Computed values

PBE+D3 predicts that orthorhombic Cu2GeSe3(100) [Imm2] (6.0 Å thick film) (remark: doubtful: it includes the strain energy of another functional's geometry) has a surface energy σ of 0.69 J m-2.